DFT results

When the Zr_{Ir} defect in fcc Ir in Fm-3m (1/27 substitution) is calculated with DFT-HSE06, the D(E) averaged from about 0.4 eV below to about 0.4 eV above EF is 0.655 states/eV per atom. When VMo₄Sn in Cmmm is calculated with MACE-MPA-0 (machine-learned potential), the speed of sound (shear waves, polycrystal) is 2.440 km/s and the θD from the mean sound velocity is 323.8 K. We ran PET-OMat-S (machine-learned potential) on Ba3MoO6 in C2/m and found that its frequency of the lowest Γ-point optical mode (negative values denote imaginary frequencies) is 64.68 cm⁻¹. We ran DFT-PBEsol on the Zr_{Y} defect in YFeSi in P4/nmm (1/8 substitution) and found that its substitution energy is -0.1 eV. When the ordered Cd₀.₈Hg₀.₂S₀.₆Se₀.₄ (010) surface in R3m (6.3 Å thin film) is calculated with DFT-r2SCAN, the E_surf is 0.4 J/m^2. When WGe₂ in I4/mmm is calculated with DFT-r2SCAN, the atomic volume is 15 Å³ per atom. When the neutral V_{Cs} defect in Cs₂TaBr₆ in Fm-3m (pure-element reservoirs, 36-atom supercell) is calculated with rev-vdW-DF2 (remark: doubtful: it includes the strain energy of another functional's geometry), the E_f is 2.8 eV. We ran DFT-r2SCAN on Sr2MnO3F in P4/nmm (remark: not the ground state) and found that its D(E) averaged from about 0.4 eV below to about 0.4 eV above EF is 0.136 states/eV per atom, its spin polarization near EF is 100 % and its largest single-site spin moment (m_max) is 3.373 μ_B. When the CdSnAsSb (11-20) surface in R3m (4.4 Å thin film) is calculated with r2SCAN+SOC, the valence band maximum below the vacuum level is 5.2 eV. When ordered MoSe₀.₅Te₁.₅ in Pm is calculated with r2SCAN+D3(BJ), the atomic volume is 25 Å³ per atom. When the neutral V_{Br} defect (site 3 of 3) in Sr₄SbBr₅ in C2/m (30 atoms/cell) is calculated with DFT-r2SCAN, the M_tot per cell is 1 μ_B and the largest single-site spin moment (m_max) is 0.060 μ_B. When Al substituting for Si in HfGeSiN4 in I212121 (1 in 4) is calculated with PET-OMat-S (machine-learned potential), the substitution energy is 0.9 eV. We ran HLE17 on the neutral Y_{In} defect in Y₄In₂O in I4/mmm (35 atoms/cell) and found that its D(E) averaged from about 0.4 eV below to about 0.4 eV above EF is 0.744 states/eV per atom. When ZrRhCuIn in F-43m is calculated with r2SCAN+D3(BJ), the atomic volume is 17 Å³ per atom. When Au substituting for Co (site 1 of 2) in Co2AgCu4 in R3m (12.5% Au) is calculated with DFT (LDA), the D(E) averaged from about 0.4 eV below to about 0.4 eV above EF is 0.742 states/eV per atom, the spin polarization near EF is -51.23 %, the M_tot per cell is 10.31 μ_B and the largest single-site spin moment (m_max) is 1.491 μ_B. We ran DFT-r2SCAN on the (110) surface of Sc3Pd2Zn in P4/mmm (4.7 Å film) and found that its calculated E_gap is 0.0 eV. When the In_{Ir} defect in TaIrCo₆ in P4/mmm (1/4 substitution) is calculated with PBEsol+DMFT, the maximum long-time d-shell magnetic moment in the paramagnetic phase is 0.523 μ_B and the highest instantaneous on-site magnetic moment of the d electrons is 1.554 μ_B. We ran DFT-PBEsol on SrAgAl₆ in P4/mmm and found that its K0 is 66 GPa. We ran DFT-r2SCAN on the Pt₅Ge₂ (100) surface in C2/c (10.7 Å thin film) and found that its avg. NN distance rNN is 2.442 angstrom, its slab thickness between the outermost nuclei is 8.822 angstrom and its minimum distance between any two atoms is 2.431 angstrom. We ran DFT-r2SCAN on the Si_{P} defect in a sheet of CrPO₅ (1/4 substitution) and found that its lattice parameter a is 5.811 angstrom, its vertical distance between the top and bottom atoms is 5.832 angstrom, its average distance from the impurity site to the 4 nearest atoms is 1.615 angstrom and its per-atom area change ΔA/A0 is 0.733 %. When the (11-20) surface of Ru3Rh3Co2 in R-3m (6.6 Å film) is calculated with DFT-r2SCAN (remark: doubtful), the workfunction is 4.4 eV. We ran DFT-r2SCAN on Ta4CoP in I422 and found that its lattice parameter a is 6.112 angstrom and its c-axis lattice parameter is 4.929 angstrom. When the neutral V_{Y} defect in Y₂Sc₄Ge₃O₂ in I4/mmm (pure-element reservoirs, 33-atom supercell) is calculated with DFT-HSE06 (remark: doubtful: it includes the strain energy of another functional's geometry), the E_f is 3.2 eV. We ran N12 on the Ta₅Co (100) surface in Cmmm (9.1 Å thin film) and found that its D(E) averaged from about 0.2 eV below to about 0.2 eV above EF is 1.008 states/eV per atom.